Computed values

| Crystal | System | Method | Remark | Result |
|---|---|---|---|---|
| amorphous In-Ga-Zn oxide (In:Ga:Zn = 3:1:2) | Ga atom (with a share of the trapped electrons; neighbours O at 1.82, 1.94 and 1.96 Å; nearest metal Zn at 2.42 Å; 1.76 Å from the defect) at an O vacancy (charge 0; the missing O was bonded to 1 In, 1 Ga and 2 Zn; nearest metals Ga at 1.8 Å, Zn at 1.9 Å, Zn at 2.4 Å, In at 2.5 Å and In at 3.4 Å) | HSE06 on r²SCAN geometries | such values missed their lab check; a learned potential made the glass | ⁷¹Ga C_Q 21.2 MHz; η (EFG) 0.60 |
| a-In–Ga–Zn–O with cation ratio In:Ga:Zn = 2:2:1 | Ga atom (bonded to 5 O; 2.55 Å from the defect) at interstitial H (charge +1; as a hydroxyl; nearest metals Ga at 2.3 Å, Ga at 2.5 Å, Ga at 2.5 Å, In at 2.6 Å and Zn at 3.0 Å) | DFT (r2SCAN) | such values missed their lab check; a learned potential made the glass; the sign means little, as η is near 1 | ⁷¹Ga C_Q 8.9 MHz; η (EFG) 0.98 |
| amorphous InGaO_x (In/Ga = 1/5) | Ga atom (bonded to 4 O; 3.59 Å from the defect) at an O vacancy holding two H (charge 0; as two H on metals; the missing O was bonded to 3 Ga; nearest metals Ga at 2.0 Å, Ga at 2.0 Å, Ga at 2.5 Å, Ga at 3.2 Å and Ga at 3.6 Å) | HSE06 on r²SCAN geometries | such values missed their lab check; a learned potential made the glass | ⁷¹Ga C_Q 23.4 MHz |
| a-In–Ga–Zn–O with cation ratio In:Ga:Zn = 4:2:3 | Ga atom (bonded to 5 O; 3.88 Å from the defect) at interstitial H (charge -1; as H on metal; nearest metals In at 1.7 Å, In at 2.4 Å, In at 3.1 Å, Zn at 3.3 Å and Zn at 3.6 Å) | LAK on r²SCAN geometries | such values missed their lab check; a learned potential made the glass; usually not the lowest form at this charge | ⁷¹Ga C_Q 13.6 MHz |
| amorphous Ga2O3 | Ga atom (bonded to 5 O; 3.43 Å from the defect) at interstitial H (charge +1; as a hydroxyl; nearest metals Ga at 2.4 Å, Ga at 2.6 Å, Ga at 2.6 Å, Ga at 3.1 Å and Ga at 3.4 Å) | LAK on r²SCAN geometries | such values missed their lab check; a learned potential made the glass; includes a lasting rearrangement of the glass | ⁷¹Ga C_Q -13.6 MHz |
| amorphous GaZnO_x (Ga/Zn = 2/1) | Ga atom (bonded to 4 O; 3.34 Å from the defect) at an O vacancy (charge +2; the missing O was bonded to 3 Ga; nearest metals Ga at 2.4 Å, Ga at 2.5 Å, Ga at 2.6 Å, Ga at 2.8 Å and Zn at 3.0 Å) | LAK on r²SCAN geometries | such values missed their lab check; a learned potential made the glass; includes a lasting rearrangement of the glass | ⁷¹Ga C_Q 17.7 MHz |
| amorphous InGaZnO4 | Ga atom (bonded to 4 O; 3.01 Å from the defect) at an O vacancy (charge 0; the missing O was bonded to 2 In and 2 Zn; nearest metals In at 1.7 Å, Zn at 1.8 Å, In at 2.4 Å, Ga at 3.0 Å and Zn at 3.5 Å) | HSE06 on r²SCAN geometries | such values missed their lab check; a learned potential made the glass; includes a lasting rearrangement of the glass; the sign means little, as η is near 1 | ⁷¹Ga C_Q 7.7 MHz |
| a-In–Ga–Zn–O with cation ratio In:Ga:Zn = 2:1:1 | Ga atom (bonded to 4 O; 3.74 Å from the defect) at interstitial H (charge -1; as H on metal; nearest metals Zn at 1.6 Å, In at 1.8 Å, In at 3.2 Å, In at 3.4 Å and Ga at 3.5 Å) | DFT (r2SCAN) | such values missed their lab check; a learned potential made the glass; usually not the lowest form at this charge; includes a lasting rearrangement of the glass | ⁷¹Ga C_Q -15.6 MHz; η (EFG) 0.10 |
| a-In–Ga–Zn–O with cation ratio In:Ga:Zn = 1:2:1 | Ga atom (bonded to 4 O at 1.82 to 1.87 Å) (the lower in coupling of 2 such), quenched structure 4, no defects | HSE06 on r²SCAN geometries | such values missed their lab check; a learned potential made the glass | ⁷¹Ga C_Q -18.3 MHz |
| amorphous In-Ga oxide (In:Ga = 1:1) | Ga atom (bonded to 6 O; 3.30 Å from the defect) at an O vacancy holding two H (charge +2; as one H on metal and a hydroxyl; the missing O was bonded to 1 In and 2 Ga; nearest metals Ga at 1.6 Å, In at 2.1 Å, Ga at 2.7 Å, Ga at 3.0 Å and In at 3.2 Å) | HSE06 on r²SCAN geometries | such values missed their lab check; a learned potential made the glass | ⁷¹Ga C_Q -13.9 MHz |
| a-In–Ga–Zn–O with cation ratio In:Ga:Zn = 1:1:4 | Ga atom (bonded to 4 O at 1.79 to 1.89 Å), quenched structure 3, no defects | HSE06 on r²SCAN geometries | such values missed their lab check; a learned potential made the glass; the sign means little, as η is near 1 | ⁷¹Ga C_Q 11.6 MHz |
| a-In–Ga–Zn–O with cation ratio In:Ga:Zn = 1:4:1 | Ga atom (bonded to 5 O; 3.67 Å from the defect) at an O vacancy (charge 0; the missing O was bonded to 1 In and 2 Ga; nearest metals Ga at 1.3 Å, Ga at 1.7 Å, In at 2.5 Å, Ga at 3.1 Å and Ga at 3.4 Å) | HSE06 on r²SCAN geometries | such values missed their lab check; a learned potential made the glass | ⁷¹Ga C_Q -18.2 MHz |